According to DFT-PBEsol, WMoZrO8 (space group #8) (under 6 GPa) has a theoretical density of 5.982 g/cc, an avg. NN distance r_NN of 1.798 Å, a distance from zirconium to the closest atom in its first coordination shell of 2.034 Å, a largest Zr–ligand distance in the first coordination shell of 2.095 Å and a volume strain ε_V of -23.82 %.
According to DFT-r2SCAN, MnRh2WO8 (space group Cmmm) (-3.6% biaxial strain in the (100) plane) has a magnetization M of 0.27 μ_B/atom.
According to PET-OMAD-S (machine-learned potential), SnSiSe (space group #129) has a lowest zone-center optical phonon frequency (negative if imaginary) of -89.27 cm^-1.
According to SevenNet-l3i5 (machine-learned potential), Co4Mn3 (space group R-3m) has an elastic stiffness c44 of 74.64 GPa, a Poisson's ratio from the Hill-averaged bulk and shear moduli of 0.364, a polycrystalline P-wave velocity of 7.018 km s⁻¹, a v_t (polycrystal) of 3.240 km s⁻¹ and a Debye temperature (elastic) of 495.9 K.